InGaZnO4 (amorphous, quench rate = 3 K/ps), O atom (bonded to 1 In and 2 Ga at 1.90 to 2.11 Å), pristine, quenched model 1 by LAK on r2SCAN geometries (remark: such values missed their lab check; a learned potential made the glass) => ¹⁷O quadrupolar coupling constant C_Q 3.80 MHz
TaSi2 (tantalum disilicide) [No. 180], Co dopant on a Ta site by PBEsol on r2SCAN geometries => local magnetic moment on Co 0.0 μ_B
α-trisilicon tetranitride, Re dopant on a Si site, 6c site, 4-fold coordinated by nitrogen, average site–N distance 1.74 Å by r2SCAN meta-GGA (remark: the spin is unsure) => local magnetic moment on the Re atom in charge state 0, within its PAW sphere 0.80 μ_B
AlHF* on Al-terminated Al3Ti(110) by rev-vdW-DF2 (remark: this method missed its lab check) => E_form (ref. Al(s), HF(g)) -2.09 eV
bare W(110), reaction [C6H5N]H* + Mo(NMe2)4 → [C6H5N]Mo(NMe2)3* + HNMe2 (Mo(NMe2)4 = tetrakis(dimethylamido)molybdenum) at a full inhibitor layer of aniline (bound by aniline → C6H6N* + ½ H2; 2.0 per nm²), 1.48 nm² cell, gas at 10 Pa by transition-state theory on rev-vdW-DF2//r2SCAN+rVV10 (remark: not checked against measurements; with estimated vibrations) => log10 of the surface reaction rate constant relative to the adsorbed state, k in s⁻¹, T = 250 °C -1.4
bare platinum(111), MoO2Cl2 adsorbed on a full inhibitor layer of ethanol (bound by EtOH → C2H5O* + ½ H2; 4.2 per nm²), less one molecule per cell,, surface cell area 1.67 nm², p = 10 Pa by transition-state theory on rev-vdW-DF2//r2SCAN+rVV10 (remark: not checked against measurements; with estimated vibrations) => log10 of the equilibrium fractional coverage by the intact molecule at 400 °C, ignoring reactions -8.1
non-crystalline In–Ga–Zn oxide with [In]:[Ga]:[Zn] = 2:2:1, O atom (bonded to 1 In, 1 Ga and 1 Zn at 1.84 to 2.08 Å), pristine, quenched model 1 by HSE06 on r2SCAN geometries (remark: such values missed their lab check; a learned potential made the glass) => ¹⁷O quadrupolar coupling constant C_Q 4.96 MHz
single Al atom adsorbed on free-standing pentagonal PdSe2 monolayer by r2SCAN+rVV10 (remark: depends on the cell's size; not checked against measurements) => formation enthalpy of the neutral defect with respect to fcc Al -0.07 eV
gas-phase dissociative ionization e⁻ + Ti(SiH3)(OMe)3 → Ti(SiH3)(OMe)2⁺ (rearranged) + OCH3 + 2 e⁻ by PBE0-D3(BJ)//ωB97X-D3(BJ) (remark: not checked against measurements; a ground state's spin is unsure) => 0 K thermochemical threshold energy 10.95 eV
rutile-type TiO2, coherent (111) epitaxy on IrO2, film symmetry Cm, indexed on the ideal rutile cell with a ≤ b by DFT (PBEsol) (remark: not checked against measurements; functionals disagree on whether it's polar; the cell is polar, so this may be a frozen ferroelectric's response; its symmetry isn't settled; undoped rutile TiO2 comes out much too soft) => point-charge polarization with formal ionic charges 1.5 μC/cm²
standard-density a-SiO2 network prepared by the bond-switch technique, one Ne atom, at the minimum-energy site of one simulation cell, centre 3.1 Å from the closest atom of the guest-free glass, closest contact Ne···O = 3.10 Å by r2SCAN on r2SCAN+rVV10 geometries (remark: not checked against measurements; the glass is a bond-switching model) => solution energy E_sol (gas-phase reference, negative = bound) -0.08 eV
m-phase Hf0.5Zr0.5O2 (P21/c), Si dopant at 3.12% of cation sites, non-charge-compensated O vacancies at 1.56% of O sites, no applied stress, one SQS realization with cell contents Zr16Hf15SiO63 by HSE06 hybrid DFT (remark: not checked against measurements) => shortest cell edge in the pseudocubic setting 5.119 Å, intermediate pseudo-cubic cell parameter 5.160 Å, longest pseudocubic lattice constant 5.320 Å
trigonally bonded (sp²) a-BN, one He atom, single-cell bottleneck in a ring containing 7 boron and 7 nitrogen atoms, center-to-nearest-atom distance 2.01 Å in the pristine glass, closest approach 2.16 Å between He and N by r2SCAN+rVV10 (remark: not checked against measurements; the glass is a bond-switching model) => bottleneck energy of the easiest permeation path through the glass, relative to the permeant in vacuum 1.05 eV, diffusion barrier (highest point on the lowest-barrier path through the glass, relative to the lowest-energy site) 1.11 eV, ΔE_ZPE for the barrier to permeation 0.07 eV
gas-phase ion-pair formation e⁻ + Al(acac)2 → Al(acac)⁺ + acac⁻ + e⁻, acac: acetylacetonato by ωB97M-V//ωB97X-D3(BJ) (remark: not checked against measurements) => 0 K thermochemical threshold energy 8.79 eV
the gas-phase reaction SiMe2(NMe2)2 + H2O → SiMe2(NMe2)(OH) + HNMe2 by ωB97M(2)//PBE0-D3(BJ) (remark: not checked against measurements) => enthalpy change of the reaction at 298 K -42.6 kJ mol⁻¹
non-crystalline In–Ga–Zn oxide with [In]:[Ga]:[Zn] = 1:1:2, In atom (bonded to 5 O and 1 H; to 6 O without the defect; 1.99 Å from the defect) at an O vacancy holding one H (charge +1; as H on metal; the missing O was bonded to 2 In and 2 Zn; nearest metals Zn at 1.8 Å, In at 2.1 Å, In at 2.3 Å, Zn at 2.5 Å and In at 3.1 Å) by r2SCAN meta-GGA (remark: such values missed their lab check, which had only other elements; a learned potential made the glass; the sign means little, as η is near 1) => ¹¹⁵In nuclear quadrupole coupling constant (C_Q) -138 MHz, EFG asymmetry parameter η 0.94
wurtzite AlN with oxygen substituted on 6.25% of anion sites and a compensating cation-vacancy concentration of 2.08% of cation sites, epitaxial (0001) film, in-plane biaxial strain of +3%, Al47N45O3 supercell by HSE06 on r2SCAN+rVV10 geometries (remark: this method missed its lab check) => calculated band gap Eg (counting any defect levels) 4.31 eV
fluorine interstitial (F_i) in a-In-Ga-Zn-O with In:Ga:Zn = 5:1:3, at a site where it rests at charge -1 as a fluoride ion, with F bonded to Ga at 2.01 Å, In at 2.24 Å, Zn at 2.44 Å, Fermi level at the conduction band minimum, against ½F2 by r2SCAN meta-GGA (remark: a learned potential made the glass; not checked against measurements; one site in one model) => ΔEf (charge -1) -3.23 eV
HMe-amd adsorbed on Al/Co-terminated CoAl(110), HMe-amd: N,N'-dimethylacetamidine by optB88-vdW//rev-vdW-DF2 (remark: the same calculation in rev-vdW-DF2 missed its lab check) => binding energy to the surface (negative if bound) -1.80 eV, formation energy relative to CH4(g), NH3(g) and H2(g) 2.69 eV
electron-induced dipolar dissociation of gaseous TiOF into F⁻ and TiO⁺ by r2SCAN-D4//ωB97X-D3(BJ) (remark: not checked against measurements; an electronic state is unsure) => 0 K thermochemical threshold energy 9.57 eV
Ge–Si bond cleavage in Ge(SiH3)(OH)2-SiH3 (a cluster model of SiGe) by NH3 in aqueous solution, microsolvated by 3 additional H2O, c(etchant) = 1 mol/L, direct path without an adduct by r2SCAN-D4/SMD//B3LYP-D4 (remark: this method missed its lab check; the change with temperature is unreliable; ωB97M-V's barriers for Ge and SiGe are far above those from measured etch rates) => log10 of the reaction rate per bond in 1/s from the Eyring equation at 80 °C with 1 M etchant -9.0
TiO2 (titania) [No. 136], cleavage on the (100) plane, rutile phase by r2SCAN meta-GGA (remark: this method missed its lab check; leaves out plastic flow and lattice trapping) => mode I critical stress intensity factor from the Griffith criterion, minimized over crack-front directions 0.72 MPa m^0.5, ideally brittle (Griffith) mode I toughness, maximised over crack front orientation 0.74 MPa m^0.5
dissociation of adsorbed SiFI into adsorbed SiI and F on the Co/Si-terminated CoSi(100) surface by RPBE//rev-vdW-DF2 (remark: not checked against measurements) => reaction energy with each species adsorbed separately 0.17 eV
the reaction CH3CH(CH3)NC(CH3)NC(CH2)CH3* → CH3CH(CH2)NC(CH3)NC(CH2)CH3* + H* on Cu(111) by harmonic transition-state theory on r2SCAN+rVV10//rev-vdW-DF2 (remark: the same calculation in rev-vdW-DF2 missed its lab check on barriers) => log10 kf(200 °C) in s⁻¹ 0.9, log10 kf(300 °C) in s⁻¹ 2.9, log10 kf(400 °C) in s⁻¹ 4.3, log₁₀(k_−1/s⁻¹), reverse step, per site with θ = 1 for each reacting adsorbate, T = 300 °C 6.8
gas-phase reaction ScEt3 → ScHEt2 + C2H4 by transition-state theory on r2SCAN-D4//PBE0-D3(BJ) (remark: not checked against measurements; the saddle lies below the separated products) => log10 of the high-pressure-limit rate constant in s⁻¹ at 200 °C 3.5, log10 of the high-pressure-limit rate constant in s⁻¹ at 300 °C 5.2, log10 of the high-pressure-limit rate constant in s⁻¹ at 400 °C 6.3
B(OH)F-OSi(OH)3 dissolved in water, unreacted, with the bond to be attacked shown as a dash by B3LYP-D4/C-PCM => distance between the central B and the leaving O 1.362 Å
the gas-phase reaction SiH3(NiPr2) → SiH(NiPr2) + H2 by ωB97M-V//PBE0-D3(BJ) (remark: this method missed its lab check) => one-step activation enthalpy at 298 K 250.5 kJ mol⁻¹, ΔG^‡ for one step at 298 K, 1 bar 252 kJ mol⁻¹, ΔG^‡ for one step at 500 K, 1 bar 252 kJ mol⁻¹, ΔG^‡ for one step at 700 K, 1 bar 253 kJ mol⁻¹
otherwise Cl-terminated Si(001)-(2×1), reaction SiH2I2(g) → SiH2I* + I* (dissociative adsorption) at the two atoms of one dimer (bare Si and bare Si), 2.36 nm² surface cell by transition-state theory on RPBE//r2SCAN+rVV10 (remark: r2SCAN+rVV10 missed its lab check on barriers) => log10(rate/s⁻¹) per free site from the gas at 1 Torr, 800 °C 0.1, log10(rate/s⁻¹) per free site from the gas at 1 Torr, 1000 °C 0.2
lone molybdenum (Mo) atom on free-standing pristine monolayer 1H-MoS2, lattice stretched 6% in both in-plane directions by rev-vdW-DF2 on r2SCAN+rVV10 geometries (remark: the same calculation in r2SCAN+rVV10 missed its lab check; may not be converged) => ΔETS for atom permeation, referenced to the gas-phase atom -2.50 eV
dissociation of adsorbed HCHO into adsorbed HCO and an adsorbed H atom on Si-terminated PtSi(011) (axes b < a < c) by rev-vdW-DF2 (remark: not checked against measurements) => reaction energy with each species adsorbed separately 0.49 eV
bare, distorted (100) surface of cubic TaN, O atom (bonded to C, and to Ta of the surface) of intact adsorbed HCOOH, adsorbed at an areal density of 0.65/nm² by RPBE ΔSCF on r2SCAN+rVV10 geometries (remark: not checked against measurements; the thin slab distorts; the surface is metastable, as it has a lower form; the slab is probably too thin, so it may be 0.4 eV off; at best metastable, as a reacted form is lower) => O 1s binding energy plus the adsorbate-free surface's work function minus the 1s binding energy of O bonded to C in gaseous HCOOH -3.89 eV
isolated Co⁰–La⁰ atom pair, lowest-energy electronic solution found, vs. two non-interacting atoms by scalar-relativistic CCSD(T) (remark: not checked against measurements; less sure, as one determinant describes the pair poorly) => V(r = 1.3 Å) 27.01 eV, V(r = 1.4 Å) 14.61 eV, V(r = 1.5 Å) 6.945 eV, V(r = 1.6 Å) 2.328 eV, V(r = 1.8 Å) -1.757 eV, V(r = 2 Å) -2.535 eV